## Bi2Ge3Te6 (R-3m), holes
r2SCAN+SOC results
remark: The undoped crystal's own electrons and holes change the coefficient by 10 μV/K or more up to 10¹⁸ per cm³ at 300 K, up to 10²⁰ at 600 K and up to 10²⁰ at 900 K, and the second set's often at heavier doping and lower temperature too. Those values hang on the gap, and on giving electrons and holes the same relaxation time. r2SCAN usually makes a gap too narrow. HSE06 gives these bands a gap of 0.19 eV
Seebeck coefficient at 300 K (doping 1e+21 per cm³): 40 μV/K

## orthorhombic cadmium zinc oxide CdZnO2 (#33), Cl atom occupying an O lattice site, Wyckoff 4a (0.1, 0.14, 0.41), at the chemical potential limit that most favors the defect
r2SCAN with HSE06 band edges results
remark: further charges may be stable
formation energy with Fermi level at valence band top (charge +1): -1.48 eV
formation energy with Fermi level at valence band top (charge 0): 0.10 eV

## rhombohedral B4 La1 O12 Y3 (#155)
GW (G₀W₀@r2SCAN) results
calculated least direct gap: 7.43 eV
calculated band gap with spin-orbit coupling: 7.36 eV
calculated least direct gap with spin-orbit coupling: 7.36 eV

## orthorhombic distrontium stannate (#64), Al atom occupying a Sn lattice site, growth conditions most conducive to defect formation
r2SCAN with HSE06 band edges results
remark: further charges may be stable
formation energy with Fermi level at valence band top (charge 0): 1.09 eV

## tetragonal mercury gold fluoride HgAu2F8 (#124)
DFT (r2SCAN) results
field gradient Vzz (Hg): 3.95 ×10²¹ V/m²
field gradient's asymmetry (Hg): 0.00
quadrupole coupling size (Hg): 36.9 MHz
highest NQR line (Hg): 18.5 MHz
field gradient Vzz (Au): -22.2 ×10²¹ V/m²
field gradient's asymmetry (Au): 0.14

## Zr2Fe2Zn (Immm)
r2SCAN+SOC results
magnetic anisotropy constant: 0.12 MJ/m³
magnetic anisotropy energy: 0.032 meV per magnetic atom

## orthorhombic magnesium orthogermanate (#62), Ge on the Mg site, 4c site (0.22, 0.25, 0.49), most favorable growth conditions for this defect
r2SCAN with HSE06 band edges results
remark: further charges may be stable
formation energy with Fermi level in mid gap: 0.31 eV

## tetragonal Fe5Pt4 intermetallic (#139)
DFT (r2SCAN) results
field gradient Vzz (Pt): 3.20 ×10²¹ V/m²
field gradient's asymmetry (Pt): 0.85

## cubic lead selenide (110) on a cubic bismuth orthosilicate (110) substrate
r2SCAN+rVV10 with HSE06 band edges results
remark: this method missed its lab check
conduction offset (film less substrate): -1.83 eV

## YAuZn (P63/mmc), 197Au Mössbauer spectrum
DFT (r2SCAN) results
quadrupole splitting (Au): 4.59 mm/s
field gradient Vzz (Au): 43.3 ×10²¹ V/m²
field gradient's asymmetry (Au): 0.00

## tetragonal bismuth oxytelluride (101) on a cubic cadmium fluoride (111) substrate
r2SCAN+rVV10 with HSE06 band edges results
conduction offset (film less substrate): -0.37 eV

## Hg2WBr8 (P-1)
r2SCAN+rVV10 results
field gradient Vzz (Hg): -28.6 ×10²¹ V/m²
field gradient's asymmetry (Hg): 0.88
quadrupole coupling size (Hg): 268 MHz
highest NQR line (Hg): 150 MHz
field gradient's asymmetry (W): 0.19

## tetragonal Mo2CrRh9 intermetallic (#123)
r2SCAN+SOC results
orbital moments (spins along c, Cr): 0.010 μB
orbital moments (spins along a, Cr): 0.001 μB

## tetragonal RhCu2Au intermetallic (#123), 197Au Mössbauer parameters
DFT (r2SCAN) results
quadrupole splitting (Au): -1.40 mm/s
field gradient Vzz (Au): -13.2 ×10²¹ V/m²
field gradient's asymmetry (Au): 0.00

## tetragonal strontium iridium zinc boride SrIr2Zn2B (#123)
DFT (r2SCAN) results
field gradient Vzz (Ir): -23.8 ×10²¹ V/m²
field gradient's asymmetry (Ir): 0.51

## triclinic hafnium titanium oxide Hf3TiO8 (#2), Hf-site vacancy, 2i, frac. coords. 0.22 0.29 0.48, growth conditions minimizing the defect's E_form
r2SCAN with HSE06 band edges results
formation energy with Fermi level in mid gap: 3.88 eV

## hexagonal zinc telluride (#186), holes
HSE06+SOC results
Seebeck coefficient at 900 K (doping 1e+18 per cm³): 595 μV/K
Seebeck coefficient at 900 K (doping 1e+19 per cm³): 398 μV/K
Seebeck coefficient at 900 K (doping 1e+20 per cm³): 209 μV/K
Seebeck coefficient at 900 K (doping 1e+21 per cm³): 72 μV/K

## monoclinic sodium titanium oxide Na4Ti5O12 (#12), holes
r2SCAN+SOC results
highest power factor over relaxation time (600 K): 20 ×10¹⁰ W/(m K² s)
highest power factor over relaxation time (900 K): 27 ×10¹⁰ W/(m K² s)

## rhombohedral As4 Cd1 In4 S1 (#160), Gd atom occupying a Cd lattice site
r2SCAN+rVV10 with HSE06 band edges results
remark: 4f levels left out
transition level above valence band (+1/0): 0.47 eV
transition level below conduction band (+1/0): 0.00 eV

## tetragonal LaPt2Ga2 intermetallic (#139)
DFT (r2SCAN) results
field gradient Vzz (Pt): -4.14 ×10²¹ V/m²
field gradient's asymmetry (Pt): 0.00

## orthorhombic F4 Ge1 V1 (#31)
r2SCAN+SOC results
magnetic anisotropy constant: 0.014 MJ/m³
magnetic anisotropy energy: 0.0074 meV per magnetic atom

## BaGeP2 (I-42d)
r2SCAN+rVV10 results
rms displacement along one axis at 0 K (Ba): 0.042 Å
rms displacement along one axis at 0 K (Ge): 0.042 Å
rms displacement along one axis at 0 K (P): 0.055 Å

## rhombohedral rubidium lithium iridium oxide RbLi6IrO6 (#166)
DFT (r2SCAN) results
field gradient Vzz (Ir): 28.8 ×10²¹ V/m²
field gradient's asymmetry (Ir): 0.00
quadrupole coupling size (Ir): 569 MHz
highest NQR line (Ir): 285 MHz

## scheelite scandium orthovanadate, Mo atom occupying a vanadium lattice site, growth conditions most conducive to defect formation
r2SCAN with HSE06 band edges results
formation energy with Fermi level at valence band top (charge +1): -2.71 eV
formation energy with Fermi level at valence band top (charge 0): 0.45 eV